Crystal & Symmetry & Theory & Remark & Result \\
\hline
Ti-Ir-Ag compound TiIrAg2 & P4/mmm & HSE12s & - & net magnetization 0.27 Bohr magnetons per atom \\
BeSnSb2 (beryllium tin antimonide) & I-42d & vdW-DF3-opt1 & doubtful: the gap is so narrow that the bands may be crossed or inverted & theoretical energy gap 0.05 eV \\
V2CGa MAX phase & - & r2SCAN & - & basal-plane resistivity due to electron-phonon scattering at 300 K 17.67 μΩ·cm; 300 K lattice-scattering resistivity along c 42.73 μΩ·cm; EPC constant λ 0.324; average distance an electron travels between collisions at 300 K 5.733 nm \\
W2Mo2SSe7 & P3m1 & HSE06 & doubtful: it includes the strain energy of another functional's geometry & formation energy -0.70 eV per atom \\